First-principles data

| compound | space group | system | functional | remark | result |
|---|---|---|---|---|---|
| reaction Ir(hfac)(CO)2(g) + 10 H2O(g) → Ir(s) + 7 CO2(g) + 15/2 H2(g) + 6 HF(g) | - | hfac: hexafluoroacetylacetonate | ωB97M-V with measured sublimation enthalpies | this method missed its lab check | ΔrH(298 K) -0.46 eV |
| diffusion of the pair of substitutional Mg and a vacancy on Ni sites along the Σ5 (310)[001] symmetric tilt grain boundary in CsCl-type NiAl | - | - | r2SCAN meta-GGA | not checked against measurements; a path might leave an antisite behind; a lower path may exist | migration barrier Em, [1-30] direction 4.46 eV; lowest-direction migration energy relative to bulk -0.62 eV; migration barrier in the easiest direction minus the bulk's, plus the segregation energy -2.74 eV |
| adsorbate-free Ni(111) | - | adsorbed product of the step H2 → H* + H* (H2 dissociates at a bond to H), coverage 1.20 per nm² | r²SCAN on r²SCAN+rVV10 geometries | the product may have lower forms | work function of the adsorbate-covered surface 5.00 eV |
| gaseous Pt(PF3)2 | - | name: bis(trifluorophosphine)platinum | binary-encounter-Bethe (BEB) theory on G0W0 levels//ωB97X-D3(BJ) | not checked against measurements | maximum total electron ionization cross section σ_max 19.0 Å²; E(σ_max) for electron-impact ionization 94 eV |
| five-coordinate site of FeF3(01-12) | - | reaction Fe* + 3 F* + Al(CH3)3(g) → Fe vacancy + FeF2(CH3)(g) + AlF(CH3)2(g) at a top Fe atom (originally bonded to 5 F), 1.33 nm² cell | rev-vdW-DF2//r²SCAN+rVV10 | r2SCAN+rVV10 missed its lab check on which materials etch | overall reaction energy per atom removed 2.57 eV |
| Si vacancy with added 2 H near the interface of HfO2/SiO2 on Si(001) | - | 3.0 Å into the Si from interface 1, the upper (001) face of Si against SiO2 | HISS | one site in one model; the same calculation in HSE06 missed its lab check | Fermi energy relative to the Si VBM at which charge states +1 and 0 are equally stable 0.20 eV; Fermi energy relative to the Si VBM at which charge states 0 and -1 are equally stable 1.12 eV |
| adsorbate-free Cu(100) | - | surface Cu atom (bonded to 8 Cu, and to Si and I of the adsorbate; 0.1 Å above the adsorbate-free surface's top heavy atom; one of 2 alike) beside reacted SiH2I2 (split into SiH2 (on Cu) and 2 × I (on Cu)), coverage 0.99 per nm² | RPBE ΔSCF on r²SCAN+rVV10 geometries | its lab check passed, but had no case like this; other products may be lower | Cu 2p3/2 binding energy (referenced to the Fermi level, calibrated to one measured line) 932.87 eV; XPS chemical shift of Cu 2p3/2 from the substrate component 0.06 eV |
| ordered Hf0.5Zr0.5O2 | Pc, no. 7 | C at the O position paired with H at an interstitial site (C(O)–H(i)), on the O site with 1 Hf + 2 Zr neighbours at a mean 2.11 Å, net spin 0 μB at charge +3 and 1 μB at charge +2, in a metastable form at charge +2 | r2SCAN meta-GGA | it has rearranged away from the named sites; one charge is never the lowest (negative U) | total mass-weighted distortion ΔQ (+3/+2) 4.03 amu^½ Å; maximum displacement of any atom between the q = +3 and q = +2 geometries 0.44 Å |
| H-passivated diamond(111) surface, with every outermost C atom capped by one H | - | ordered monolayer of the alkyne C6H10 (C-H* + R-C≡CH → C-CH=CHR*, R = butyl), 5.21 molecules per nm², 2 per cell | rev-vdW-DF2 | - | number of gauche defects in the chains 0 per cell; average number of molecule–surface bonds 1 per molecule; mean bond length from the molecule's C to the surface's C 1.53 Å |
| Re | P6_3/mmc, no. 194 | Na diffusing by the vacancy mechanism, on Re's site, paired with a vacancy of Re | optB86b-vdW on r²SCAN geometries | not checked against measurements | Em in the (001) plane 1.62 eV; upper bound on the barrier to 3D long-range migration, Em 1.81 eV; E_saddle,max (solute hops) − E_min (solute–vacancy pair) 0.34 eV; vacancy–solute binding energy, positive for attraction 0.44 eV |
| a Ga dangling bond (backed by three N) near the interface of SiO2 on the polar faces of Al0.25Ga0.75N | - | 0.6 Å into the Al0.25Ga0.75N from interface 1, the metal face, (0001), of Al0.25Ga0.75N against SiO2, total charge 0, reaction: Ga-H → bare Ga + H on a nearby anion | r2SCAN meta-GGA | one path at one site in one model; not checked against measurements | forward activation energy 1.97 eV |
| SiO2(101) (α-cristobalite, single SiOH: 4.9 nm⁻²) | - | C atom (in a molecule with no bond to the surface; bonded to 3 H and N) of intact adsorbed MeNH2, coverage 0.61 per nm² | r²SCAN ΔSCF on r²SCAN+rVV10 geometries | not checked against measurements | core-level C 1s binding-energy shift (relative to C bonded to 3 H and N in gaseous MeNH2) -0.03 eV; initial-state part of the C 1s shift (relative to C bonded to 3 H and N in gaseous MeNH2) 0.83 eV; final-state (screening) part of the C 1s shift (relative to C bonded to 3 H and N in gaseous MeNH2) -0.86 eV |
| wurtzite AlN with Ca on 8.33% of the cation sites and Zr on 8.33% of the cation sites | - | (0001) film at +1% biaxial strain, one quasi-random Al40Ca4Zr4N48 cell, lowest unconstrained path found for polarization reversal in 48 formula units | DFT (PBEsol) | not checked against measurements | polarization reversal barrier 64.6 meV per formula unit |
| wurtzite ZnO | - | Ru at the Zn position (RuZn), net spin 0 μB at charge +2 and 1 μB at charge +1, in a metastable form at charge +1 | DD-r²SCAN | a lower electronic state was found; the carrier changes its orbital on the way; such barriers missed their lab check, and real ones can be far lower | Marcus activation energy for electron capture by the defect in charge state +2 0.00 eV; hole capture barrier Eb (classical, CCD, initial charge state q = +1) 0.15 eV; activation barrier for capture of a hole at charge +1, Marcus model 0.13 eV |
| SiH2I2* → SiH2I* + I* reaction on Ni-precovered (22.9 Ni/nm²), Ni-terminated δ-Ni2Si(100) with axes b < a < c | - | 1.05 nm² cell | rev-vdW-DF2 | this method missed its lab check on clean surfaces' barriers; an adsorbed state may be short-lived; the saddle is mainly another motion than the bond's breaking; further bonds break past the saddle | reverse reaction barrier with respect to separately adsorbed products 2.58 eV |
| i-C3H7⁺ formation by electron-impact dissociative ionization of gas-phase Y(i-C3H7)Cl2, e⁻ + Y(i-C3H7)Cl2 → i-C3H7⁺ + YCl2 + 2 e⁻ | - | - | B2GP-PLYP-D3(BJ)//ωB97X-D3(BJ) | not checked against measurements | 0 K thermochemical limit for the reaction 9.88 eV |
| reactant complex of the gas-phase abstraction Ni(dmap)2 + CH3 → Ni(CH3N(CH3)CH2C(CH3)O)(dmap) + CH4 | - | doublet; dmap: 1-dimethylamino-2-propoxide | PW6B95-D3(BJ)//ωB97X-D3(BJ) | not checked against measurements | enthalpy change from the free reactants at 298 K -49.9 kJ mol⁻¹ |
| gas-phase adduct of HfHF3 with H2 preceding protonolysis to HfH2F2 and HF | - | singlet | ωB97M-V//ωB97X-D3(BJ) | not checked against measurements | enthalpy change from the free reactants at 298 K -2.5 kJ mol⁻¹ |
| a single Ni adatom at a B step (with a triangular microfacet) of Al(111) | - | - | r²SCAN+rVV10 | this method missed its lab check on metal adatoms; one such structure, met by chance | adsorption energy relative to the gas-phase atom after incorporation into or restructuring of the surface -5.279 eV |
| non-crystalline In–Ga–Zn oxide with [In]:[Ga]:[Zn] = 1:3:2 | - | nearest metal to an H on metal at an O vacancy holding two H (charge +2) | r²SCAN ΔSCF | not checked against measurements; a learned potential made the glass; some sites include a lasting rearrangement of the glass | intersite spread in the chemical shift of the Ga 2p photoelectron binding energy (1σ, restricted to the 7 sites where that atom is Ga) 0.41 eV |
| reaction IrF* → Ir* + F* on Si-terminated IrSi(011) (axes b < a < c) precovered with 5.1 F per nm² | - | 1.57 nm² cell | RPBE//rev-vdW-DF2 | the surface itself rearranges; the layer rearranges into a higher form than its reference, and a lower one may exist; an adsorbed state may be short-lived | reverse reaction barrier with respect to separately adsorbed products 0.37 eV |
| non-crystalline In–Ga–Zn oxide with [In]:[Ga]:[Zn] = 3:1:2 | - | O atom (bonded to 1 In, 1 Ga and 2 Zn; 2.72 Å from the defect) at an O vacancy holding one H (charge -1; as H on metal; the missing O was bonded to 3 In and 1 Ga; nearest metals In at 2.0 Å, Ga at 2.1 Å, In at 2.2 Å, In at 2.2 Å and Zn at 3.3 Å) | LAK on r²SCAN geometries | such values missed their lab check; a learned potential made the glass; it may ionize in a larger cell; metals trap two of the electrons, and in HSE06 such forms are almost never as stable as charge +1; the sign means little, as η is near 1 | oxygen-17 quadrupolar coupling C_Q -2.39 MHz |
| polar Pca2_1 HfO2(001) slab between the (111) faces of two platinum electrodes shorted together | - | 8 cation planes thick, fcc Pt strained to fit the film, abrupt single-domain model, polarization counted from cubic fluorite | r²SCAN+rVV10 | the same calculation in HSE06 missed its lab check; the electrode is strained by up to 6.2%; an electrode reconstructed | φBp at the interface where P points from the film into the electrode 1.46 eV |
| the aqueous equilibrium [Ba(C2H4NO2)(H2O)8]⁺ ⇌ [Ba(C2H4NO2)(OH)(H2O)6] + H2O + H⁺ | - | ligand, in any protonation state: glycinate | ωB97M-V/SMD//B3LYP-D4 with 12 explicit outer waters | this method missed its lab check; the method's mean absolute error on like measurements is 1.6 log units | pKa (25 °C) 15.8; standard reaction free energy ΔG° at 25 °C 89.9 kJ mol⁻¹ |
| hydroxylated rutile SnO2(110), with 4.7 terminal OH and 4.7 bridging OH per nm² | - | ordered monolayer of the aminosilane C16H37NSi (O-H* + R-SiMe2(NMe2) → O-SiMe2R* + HNMe2, R = dodecyl) | optB88-vdW on rev-vdW-DF2 geometries | this kind of calculation missed its lab check; sensitive to the slab's thickness | grafting density σ with the lower energy per molecule (tested at 2.33 and 3.11) 2.33 molecules/nm² |
| Ag-doped polar orthorhombic HfO2 (Pca2₁) with Ag on 6.25% of cation sites and charge-compensating vacancies on 4.69% of O sites | - | stress-free, one quasi-random Hf30Ag2O61 cell, uniform polarization reversal through the tetragonal structure | HSE06 on r²SCAN+rVV10 geometries | the tetragonal structure is no minimum here, so the path may pass by others | calculated VBM–CBM gap (at the transition state) 4.36 eV |
| amorphous In-Ga-Zn oxide (In:Ga:Zn = 2:3:1) | - | Ga atom (bonded to 4 O; 2.32 Å from the defect) at interstitial H (charge -1; as a hydroxyl; nearest metals Ga at 2.3 Å, Ga at 2.4 Å, In at 2.7 Å, In at 2.8 Å and In at 3.0 Å) | LAK on r²SCAN geometries | such values missed their lab check; a learned potential made the glass; metals trap two of the electrons, and in HSE06 such forms are almost never as stable as charge +1; includes a lasting rearrangement of the glass | quadrupole interaction constant C_Q of the ⁷¹Ga nucleus 7.7 MHz |
| amorphous In-Ga-Zn oxide (In:Ga:Zn = 5:1:6) | - | O atom (bonded to 2 In and 2 Zn; to 2 In and 3 Zn without the defect; 2.78 Å from the defect) at an O vacancy (charge +2; the missing O was bonded to 1 In and 2 Zn; nearest metals In at 2.2 Å, Zn at 2.7 Å, Zn at 2.8 Å, Zn at 2.8 Å and Zn at 3.0 Å) | r2SCAN meta-GGA | such values missed their lab check; a learned potential made the glass; includes a lasting rearrangement of the glass | oxygen-17 quadrupolar coupling C_Q 1.82 MHz; electric-field-gradient (EFG) asymmetry η 0.76 |
| F on O's site in amorphous In-Ga-Zn oxide (In:Ga:Zn = 2:2:1) | - | at an O site originally bonded to In at 2.05 Å, In at 2.07 Å, In at 2.14 Å, Fermi level at the conduction band minimum, against ½F2 and ½O2 | HISS | a learned potential made the glass; not checked against measurements; one site in one model | E^f (q = +1) -0.94 eV |
| cyclo[CCCH2CHCHCHCHCH]_ad + O_ad → cyclo[CCCH2CHCCHCHCH]_ad + OH_ad on the (100) surface of Rh | - | - | r²SCAN+rVV10//rev-vdW-DF2 | not checked against measurements | reaction energy relative to isolated adsorbed species, without coadsorbate interactions -0.01 eV |
| [Sn(H3SiO4)2(H2O)2] in aqueous solution | - | seesaw, singlet, ligand bound by 2 O, protonated at O ×6; ligand, in any protonation state: silicate | ωB97M-V/SMD//B3LYP-D4 with no outer waters | - | Sn–O(ligand) Wiberg bond index 0.56; lowest Sn–O(H2O) WBI 0.17; highest Wiberg bond index (WBI) between Sn and a coordinated water molecule 0.18 |
| CoCp2 adsorbed on bare Pt(111) | - | coverage 0.94 per nm², intact | rev-vdW-DF2 | the same calculation in r2SCAN+rVV10 missed its lab check; partly dissociated, with a bond stretched by over 18% | E_ads (negative for stable adsorption) -2.59 eV |